First-principles data

rhombohedral NbTaLi$_{2}$O$_{6}$ (R3, No. 146); PBEsol0; calculated E$_{g}$^dir: 5.740 eV
4H-silicon carbide, +4.5% (0001) biaxial strain; HSE06@PBE; calculated E$_{g}$^dir: 4.085 eV [lab value: unstrained SiC (cubic, F-43m): smallest direct gap = 6.0 eV (300 K)]
monoclinic Ge$_{2}$STe (Cm, No. 8), +2% (001) biaxial strain; PBEsol; calculated E$_{g}$^dir: 0.353 eV
9R-BaGeO3 (R-3m); HSE06@PBE; calculated E$_{g}$^dir: 3.877 eV
Zn2CdO3 (Cmc21), +3% biaxial strain in the (001) plane; PBEsol; calculated E$_{g}$^dir: 0.221 eV
HfZrSi2O8 (Cm); HSEsol; calculated E$_{g}$^dir: 6.108 eV
monoclinic ZnMg$_{5}$S$_{6}$ (C2/m, No. 12), uniaxial [100] strain of +1%; HSE06@PBE; calculated E$_{g}$^dir: 3.170 eV
trigonal SnRbCsF$_{6}$ (P3m1, No. 156); LAK; calculated E$_{g}$^dir: 6.484 eV
rhombohedral MoSnLi$_{2}$O$_{6}$ (R-3, No. 148), -4.5% (0001) biaxial strain; HSE06; calculated E$_{g}$^dir: 4.148 eV
Cd2SO (P4/mmm); PBE (remark: doubtful: the gap is so narrow that the bands may be crossed or inverted); calculated E$_{g}$^dir: 0.817 eV
Bi$_{2}$Te$_{2}$Se, atomically thin sheet; HSE06; calculated E$_{g}$^dir: 1.722 eV
rhombohedral K4ZnCSe (R3m), -2% biaxial strain parallel to (0001); LDA (remark: doubtful: the gap is so narrow that the bands may be crossed or inverted); calculated E$_{g}$^dir: 0.362 eV